DFT (r2SCAN) run on Li7Ru6O18 (space group C2/m) finished: ρ_calc = 4.76 g cm⁻³, signed distance to the hull of all other phases (positive above) = 26 meV atom⁻¹, cohesive energy (E_coh) = 4.73 eV atom⁻¹
DFT (r2SCAN) run on RhIr3P2 (space group I41md) finished: ρ_calc = 14.50 g cm⁻³, signed distance to the hull of all other phases (positive above) = 1 meV atom⁻¹, cohesive energy (E_coh) = 6.17 eV atom⁻¹, Fermi-level density of states = 0.27 per eV per atom
DFT (r2SCAN) run on Ba2ZnTeF4 (space group Pmn21) finished: ρ_calc = 5.08 g cm⁻³, cohesive energy (E_coh) = 4.65 eV atom⁻¹
DFT (r2SCAN) run on CsRh3PtGe3 (space group Cmmm) finished: ρ_calc = 8.29 g cm⁻³, signed distance to the hull of all other phases (positive above) = 31 meV atom⁻¹, cohesive energy (E_coh) = 4.76 eV atom⁻¹, Fermi-level density of states = 0.32 per eV per atom
r²SCAN+rVV10 run on Pd2AuSe6 (space group R-3) finished: ρ_calc = 8.11 g cm⁻³, signed distance to the hull of all other phases (positive above) = 43 meV atom⁻¹, cohesive energy (E_coh) = 3.39 eV atom⁻¹, Fermi-level density of states = 0.47 per eV per atom
r²SCAN+rVV10 run on Mo2SiS6 (space group Aem2) finished: ρ_calc = 3.34 g cm⁻³, signed distance to the hull of all other phases (positive above) = 29 meV atom⁻¹, cohesive energy (E_coh) = 4.80 eV atom⁻¹
DFT (r2SCAN) run on KNb8O14 (space group P-3m1) finished: ρ_calc = 5.99 g cm⁻³, signed distance to the hull of all other phases (positive above) = 40 meV atom⁻¹, cohesive energy (E_coh) = 6.63 eV atom⁻¹, Fermi-level density of states = 0.40 per eV per atom
r²SCAN+rVV10 run on Na2La2Hf5Be11 (space group R-3m) finished: ρ_calc = 6.14 g cm⁻³, cohesive energy (E_coh) = 4.47 eV atom⁻¹
DFT (r2SCAN) run on Ca18HfSn11O42 (space group P1) finished: ρ_calc = 5.08 g cm⁻³, signed distance to the hull of all other phases (positive above) = 26 meV atom⁻¹, cohesive energy (E_coh) = 5.45 eV atom⁻¹
DFT (r2SCAN) run on Na2SrHf2N4 (space group R-3m) finished: ρ_calc = 6.34 g cm⁻³, signed distance to the hull of all other phases (positive above) = 81 meV atom⁻¹, cohesive energy (E_coh) = 5.21 eV atom⁻¹, Fermi-level density of states = 0.24 per eV per atom
r²SCAN+rVV10 run on KTaSeS (space group P63mc), no spin finished: ρ_calc = 6.59 g cm⁻³, cohesive energy (E_coh) = 4.98 eV atom⁻¹
SCAN run on Cr3SnC6SbTe2 (space group P3m1) finished: ρ_calc = 5.04 g cm⁻³, Fermi-level density of states = 0.21 per eV per atom